orthorhombic AgTaP2O6(P2O7) (P2_12_12_1)
functional: DFT (r2SCAN)
Ag 4d electron count per atom (filled states): 9.9
occupied Ag 4d band center relative to the valence band maximum: -0.54 eV
Ta 5d electron count per atom (filled states): 2.3
occupied Ta 5d band center relative to the valence band maximum: -6.75 eV
P 3p electron count per atom (filled states): 1.0
occupied P 3p band center relative to the valence band maximum: -7.00 eV

rhombohedral MnCr3Te8 (R-3m)
functional: r2SCAN+rVV10
Mn 3d electron count per atom (filled states): 5.5
mean energy of the filled manganese 3d states measured from the Fermi level: -3.14 eV
Cr 3d electron count per atom (filled states): 4.9
mean energy of the filled chromium 3d states measured from the Fermi level: -1.85 eV
Te 5s electron count per atom (filled states): 1.9
mean energy of the filled tellurium 5s states measured from the Fermi level: -10.90 eV

orthorhombic MnPd3Pt2 (Cmmm)
functional: DFT (r2SCAN)
Mn 3d electron count per atom (filled states): 5.4
mean energy of the filled manganese 3d states measured from the Fermi level: -2.85 eV
Pd 4d electron count per atom (filled states): 9.3
mean energy of the filled palladium 4d states measured from the Fermi level: -2.86 eV
Pt 5d electron count per atom (filled states): 9.0
mean energy of the filled platinum 5d states measured from the Fermi level: -3.02 eV

triclinic C9H7CrO3 (P-1)
functional: r2SCAN+rVV10
Cr 3d electron count per atom (filled states): 5.1
occupied Cr 3d band center relative to the valence band maximum: -1.54 eV
H 1s electron count per atom (filled states): 0.6
occupied H 1s band center relative to the valence band maximum: -5.74 eV
C 2p electron count per atom (filled states): 2.6
occupied C 2p band center relative to the valence band maximum: -5.10 eV

cubic Ag4Ru6O19 (I23)
functional: DFT (r2SCAN)
Ag 4d electron count per atom (filled states): 9.7
mean energy of the filled silver 4d states measured from the Fermi level: -2.24 eV
Ru 4d electron count per atom (filled states): 5.6
mean energy of the filled ruthenium 4d states measured from the Fermi level: -4.49 eV
O 2p electron count per atom (filled states): 4.8
mean energy of the filled oxygen 2p states measured from the Fermi level: -3.71 eV

monoclinic C8H6Br2O4 (P2_1/c)
functional: r2SCAN+rVV10
C 2p electron count per atom (filled states): 2.4
occupied C 2p band center relative to the valence band maximum: -5.79 eV
H 1s electron count per atom (filled states): 0.7
occupied H 1s band center relative to the valence band maximum: -5.45 eV
O 2p electron count per atom (filled states): 4.3
occupied O 2p band center relative to the valence band maximum: -4.38 eV

Na3Pr(BO3)2 (P21/c)
functional: DFT (r2SCAN)
Pr 5d electron count per atom (filled states): 1.2
occupied Pr 5d band center relative to the valence band maximum: -2.75 eV
B 2p electron count per atom (filled states): 1.1
occupied B 2p band center relative to the valence band maximum: -3.91 eV
O 2p electron count per atom (filled states): 5.0
occupied O 2p band center relative to the valence band maximum: -2.22 eV

Ru2AlSi (P4/mmm)
functional: DFT (r2SCAN)
Ru 4d electron count per atom (filled states): 7.6
mean energy of the filled ruthenium 4d states measured from the Fermi level: -2.58 eV
Al 3p electron count per atom (filled states): 2.0
mean energy of the filled aluminum 3p states measured from the Fermi level: -4.10 eV
Si 3p electron count per atom (filled states): 2.5
mean energy of the filled silicon 3p states measured from the Fermi level: -4.76 eV

tetragonal MgRu2Sn2 (P4/mbm)
functional: DFT (r2SCAN)
Ru 4d electron count per atom (filled states): 7.8
mean energy of the filled ruthenium 4d states measured from the Fermi level: -2.21 eV
Sn 5s electron count per atom (filled states): 1.3
mean energy of the filled tin 5s states measured from the Fermi level: -8.42 eV
Sn 5p electron count per atom (filled states): 2.8
mean energy of the filled tin 5p states measured from the Fermi level: -3.86 eV

thortveitite-type cadmium pyroarsenate
functional: DFT (r2SCAN)
O 2p electron count per atom (filled states): 5.1
occupied O 2p band center relative to the valence band maximum: -2.46 eV

tetragonal V4Fe5Zn (P4/mmm)
functional: DFT (r2SCAN)
V 3d electron count per atom (filled states): 3.9
mean energy of the filled vanadium 3d states measured from the Fermi level: -2.42 eV
Fe 3d electron count per atom (filled states): 6.8
mean energy of the filled iron 3d states measured from the Fermi level: -2.88 eV
Zn 3d electron count per atom (filled states): 9.9
mean energy of the filled zinc 3d states measured from the Fermi level: -7.53 eV

monoclinic RbMnP2O7 (P2_1/c)
functional: r2SCAN+U
O 2p electron count per atom (filled states): 5.1
occupied O 2p band center relative to the valence band maximum: -3.26 eV

KTaWO6 (Ima2)
functional: DFT (r2SCAN)
K 3p electron count per atom (filled states): 6.0
occupied K 3p band center relative to the valence band maximum: -11.60 eV
Ta 5d electron count per atom (filled states): 2.3
occupied Ta 5d band center relative to the valence band maximum: -3.40 eV
W 5d electron count per atom (filled states): 3.0
occupied W 5d band center relative to the valence band maximum: -4.08 eV

tetragonal Tb4Co3Ga16 (P4/mmm)
functional: DFT (r2SCAN)
Ga 4p electron count per atom (filled states): 2.0
mean energy of the filled gallium 4p states measured from the Fermi level: -3.50 eV

triclinic RbSbO(OH)4 (P-1)
functional: DFT (r2SCAN)
O 2p electron count per atom (filled states): 5.1
occupied O 2p band center relative to the valence band maximum: -2.12 eV
H 1s electron count per atom (filled states): 0.3
occupied H 1s band center relative to the valence band maximum: -5.39 eV

orthorhombic CsVSe3 (C222_1)
functional: r2SCAN+rVV10
Cs 5p electron count per atom (filled states): 6.0
mean energy of the filled cesium 5p states measured from the Fermi level: -8.23 eV
V 3d electron count per atom (filled states): 3.8
mean energy of the filled vanadium 3d states measured from the Fermi level: -2.58 eV
Se 4p electron count per atom (filled states): 4.5
mean energy of the filled selenium 4p states measured from the Fermi level: -2.60 eV

BaRh6B4 (P6/mmm)
functional: DFT (r2SCAN)
Ba 5p electron count per atom (filled states): 5.9
mean energy of the filled barium 5p states measured from the Fermi level: -12.28 eV
Rh 4d electron count per atom (filled states): 8.2
mean energy of the filled rhodium 4d states measured from the Fermi level: -2.51 eV
B 2p electron count per atom (filled states): 2.3
mean energy of the filled boron 2p states measured from the Fermi level: -3.88 eV

orthorhombic Ca2ZnBiSb (Cmc2_1)
functional: r2SCAN+rVV10
Sb 5s electron count per atom (filled states): 1.8
occupied Sb 5s band center relative to the valence band maximum: -9.57 eV
Sb 5p electron count per atom (filled states): 4.8
occupied Sb 5p band center relative to the valence band maximum: -2.49 eV

monoclinic RaSr2OsO6(O2) (P2/m)
functional: DFT (r2SCAN)
Os 5d electron count per atom (filled states): 4.6
occupied Os 5d band center relative to the valence band maximum: -6.37 eV
O 2p electron count per atom (filled states): 4.8
occupied O 2p band center relative to the valence band maximum: -2.96 eV

monoclinic V2MnPd8 (C2/m)
functional: DFT (r2SCAN)
V 3d electron count per atom (filled states): 3.7
mean energy of the filled vanadium 3d states measured from the Fermi level: -2.05 eV
Mn 3d electron count per atom (filled states): 5.4
mean energy of the filled manganese 3d states measured from the Fermi level: -3.10 eV
Pd 4d electron count per atom (filled states): 9.3
mean energy of the filled palladium 4d states measured from the Fermi level: -3.09 eV

rhombohedral GaSbO3 (R-3)
functional: r2SCAN+rVV10
Sb 5p electron count per atom (filled states): 1.6
occupied Sb 5p band center relative to the valence band maximum: -3.29 eV
O 2p electron count per atom (filled states): 5.0
occupied O 2p band center relative to the valence band maximum: -3.01 eV

Ag5CuCl8 (I-4)
functional: r2SCAN+U+rVV10
Ag 4d electron count per atom (filled states): 9.8
mean energy of the filled silver 4d states measured from the Fermi level: -2.41 eV
Cu 3d electron count per atom (filled states): 9.4
mean energy of the filled copper 3d states measured from the Fermi level: -4.12 eV
Cl 3p electron count per atom (filled states): 5.5
mean energy of the filled chlorine 3p states measured from the Fermi level: -3.17 eV

triclinic C22H46N6S2 (P-1)
functional: r2SCAN+rVV10
C 2p electron count per atom (filled states): 2.9
occupied C 2p band center relative to the valence band maximum: -5.22 eV
H 1s electron count per atom (filled states): 0.7
occupied H 1s band center relative to the valence band maximum: -5.43 eV
N 2p electron count per atom (filled states): 3.6
occupied N 2p band center relative to the valence band maximum: -5.09 eV

tetragonal TlEuMo2O8 (P4/nnc)
functional: DFT (r2SCAN)
Tl 6s electron count per atom (filled states): 1.9
occupied Tl 6s band center relative to the valence band maximum: -2.52 eV
Tl 6p electron count per atom (filled states): 0.4
occupied Tl 6p band center relative to the valence band maximum: -2.66 eV
Eu 5d electron count per atom (filled states): 1.1
occupied Eu 5d band center relative to the valence band maximum: -3.23 eV